DFT results

Formula	Space group	Method	Result
GdOsB2	Pnma	r2SCAN	distance between nearest boron atoms 1.78 Å; nearest-neighbour bond length d(Os–B) 2.24 Å; nearest-neighbour bond length d(Gd–B) 2.64 Å
RbTlClF	P3m1	r2SCAN+rVV10	nearest-neighbour bond length d(Rb–F) 2.77 Å; nearest-neighbour bond length d(Tl–F) 2.86 Å; nearest-neighbour bond length d(Tl–Cl) 3.10 Å
ErAu4	No. 87	r2SCAN	distance between nearest gold atoms 2.97 Å; nearest-neighbour bond length d(Er–Au) 2.98 Å
TiMo2GaC2	No. 194	r2SCAN	nearest-neighbour bond length d(Mo–C) 2.12 Å; nearest-neighbour bond length d(Ti–C) 2.15 Å; nearest-neighbour bond length d(Mo–Ga) 2.75 Å